CuMgP [F-43m] | r²SCAN | density 4.05 g/cm³ | energy above competing phases 57 meV/atom | cohesive energy 3.45 eV/atom
anticotunnite lithium oxide | r²SCAN | magnetic moment 0.00 μB per atom
CrKCl3 [C2/c] | r2SCAN+U | largest atomic moment 3.48 μB | magnetisation 0.38 T | lead of parallel spins over the best other order 6.3 meV per magnetic atom
europium orthosilicate [C2221] | r²SCAN | magnetic moment 2.00 μB per atom; vs lab value: Eu2SiO4 (orthorhombic, Pnma): saturation moment per atom = 1.86 μB (single crystal, 0 K)
CuKS [Cmcm] | r2SCAN+rVV10 | magnetic moment 0.00 μB per atom
NiCuRb2Cl6 [Cmmm] | r2SCAN+rVV10 | density 3.70 g/cm³ | energy above competing phases 37 meV/atom | cohesive energy 3.37 eV/atom
Sc2Sr3O5Cl2 [I4/mmm] | HSE06 | formation energy -3.19 eV per atom
NdLiO2 [Pmmn] | r²SCAN | formation energy -3.00 eV per atom
MnLiGe [P63/mmc] | r²SCAN | density 4.84 g/cm³ | energy above competing phases -17 meV/atom | cohesive energy 3.20 eV/atom | states at Fermi level 0.21 per eV per atom
TaAgRb2S4 [Fddd] | HSE06 with spin-orbit coupling | excess of the least direct gap over the band gap by HSE06 with spin-orbit coupling 0.00 eV | narrowing of HSE06's band gap by spin-orbit coupling 0.01 eV
CaPbB2O6 [R-3] | r²SCAN | volume 11.7 Å³ per atom
HfLi2I6 [R3] | r2SCAN+rVV10 | density 5.18 g/cm³ | cohesive energy 3.25 eV/atom